Computed values

r2SCAN+rVV10 run on tetragonal sodium bismuth titanate (P4mm, no. 99), Si at the Bi position (Si_Bi), 1-in-4 replacement (remark: doubtful: it relaxed to a cell whose proportions differ from the given one's by over 8%) finished: total spin magnetic moment of the cell = 1 μB, maximum site-projected spin moment = 0.089 μB
r²SCAN run on rhombohedral LiLa2FeO6 (R-3, no. 148), Lu at the La position (Lu_La), 1-in-8 replacement (remark: not the ground state) finished: total spin magnetic moment of the cell = 12 μB, maximum site-projected spin moment = 2.453 μB
LDA run on berndtite (tin disulfide) (P-3m1, no. 164), Ag at the Sn position (Ag_Sn), 1-in-9 replacement finished: total spin magnetic moment of the cell = 0.983 μB, maximum site-projected spin moment = 0.161 μB
N12 run on pyrite-type lead dioxide, In at the Pb position (In_Pb), 1-in-8 replacement finished: total spin magnetic moment of the cell = 1.031 μB, maximum site-projected spin moment = 0.097 μB
optB88-vdW run on Rb2LiInF6 (Fm-3m), neutral In vacancy, 40-atom cell finished: total spin magnetic moment of the cell = 3 μB, maximum site-projected spin moment = 0.373 μB
GGA-PBEsol run on tetragonal Rb3MgH5 (I4/mcm, no. 140), Au at the Mg position (Au_Mg), 1-in-4 replacement finished: total spin magnetic moment of the cell = 1 μB, maximum site-projected spin moment = 0.093 μB
r2SCAN+rVV10 run on monoclinic Cu2CoSiO5 (C2/m, no. 12), In at the Co position (In_Co), 1-in-4 replacement finished: total spin magnetic moment of the cell = 16 μB, maximum site-projected spin moment = 2.651 μB
r2SCAN+rVV10 run on monoclinic zirconium trisulfide (P21/m, no. 11), Fe at the S position (Fe_S) (site 1 of 3), Fe doping level: 8.33% finished: total spin magnetic moment of the cell = 2 μB, maximum site-projected spin moment = 2.578 μB
r²SCAN run on geikielite (magnesium titanate) (R-3, no. 148), Ag at the Ti position (Ag_Ti), 1-in-8 replacement finished: total spin magnetic moment of the cell = 1 μB, maximum site-projected spin moment = 0.367 μB
GGA-PBEsol run on K2Sb2SeTe3 (P1), neutral Se-on-Sb antisite (site 1 of 2), 32-atom cell (remark: doubtful: the moment doesn't fit the electron count, so bands are partly filled on this k-mesh) finished: total spin magnetic moment of the cell = 0.747 μB, maximum site-projected spin moment = 0.128 μB
r²SCAN run on triclinic La2W2O9, Cd at the W position (Cd_W) (6-fold site), 1-in-4 replacement finished: total spin magnetic moment of the cell = 4 μB, maximum site-projected spin moment = 0.896 μB
r²SCAN run on monoclinic Ga7P4As3 (Cm, no. 8), neutral vacancy on the Ga sublattice (V_Ga) (site 6 of 7), supercell of 42 atoms (remark: doubtful: the moment doesn't fit the electron count, so bands are partly filled on this k-mesh) finished: total spin magnetic moment of the cell = 1.667 μB, maximum site-projected spin moment = 0.297 μB